Within r²SCAN, orthorhombic MgCoGaO4 (space group Imma) is found to have a formation enthalpy of -2.10 eV atom⁻¹.
tetragonal Sr3AlO4F (space group I4/mcm) was studied in r²SCAN, where its formation enthalpy equals -3.35 eV atom⁻¹.
hexagonal VAlB4 (space group P6/mmm) was studied in r²SCAN, where its formation enthalpy equals -0.37 eV atom⁻¹.
monoclinic LiSi8As3 (space group P21/m) was studied in r²SCAN, where its formation enthalpy equals -0.13 eV atom⁻¹.